First-principles data

Within HSE06 on r²SCAN+rVV10 geometries, tetragonal P42/nmc ZrO$_{2}$ with Sc and V substituting 6.25% and 6.25% of the cations, respectively (fully relaxed, single Zr$_{28}$Sc$_{2}$V$_{2}$O$_{64}$ SQS) (remark: not checked against measurements) is found to have a highest occupied level relative to that of the polar Pca2_1 phase, aligned at the anions of -0.09 eV and a CBO with respect to the polar Pca21 phase, aligned at the anions of 0.52 eV. Within HSE06 on r²SCAN+rVV10 geometries, charge-compensated Tm-doped tetragonal HfO$_{2}$ (P42/nmc) with Tm on 12.5% of cation sites and vacancies on 3.12% of O sites (fully relaxed, single Hf$_{28}$Tm$_{4}$O$_{62}$ SQS) (remark: not checked against measurements; the tetragonal cell is distorted, and is tetragonal only on average; 4f levels left out) is found to have a highest occupied level relative to that of the polar Pca2_1 phase, aligned at the anions of -0.11 eV and a CBO with respect to the polar Pca21 phase, aligned at the anions of 0.44 eV. antipolar orthorhombic (Pbca) Hf0.5Zr0.5O2 with Se on 1.56% of the anion sites (fully relaxed, single Hf$_{16}$Zr$_{16}$O$_{63}$Se SQS) was studied in HSE06 on r²SCAN+rVV10 geometries (remark: not checked against measurements), where its highest occupied level relative to that of the polar Pca2_1 phase, aligned at the anions equals 0.11 eV and its CBO with respect to the polar Pca21 phase, aligned at the anions equals -0.02 eV. Within HSE06 on r²SCAN+rVV10 geometries, Gd-doped m-Hf$_{0.75}$Zr$_{0.25}$O$_{2}$ (P21/c), 6.25 cat% Gd, with 1.56% compensating O vacancies (fully relaxed, single Hf$_{23}$Zr$_{7}$Gd$_{2}$O$_{63}$ SQS) (remark: not checked against measurements; 4f levels left out) is found to have a highest occupied level relative to that of the polar Pca2_1 phase, aligned at the anions of 0.05 eV and a CBO with respect to the polar Pca21 phase, aligned at the anions of 0.46 eV.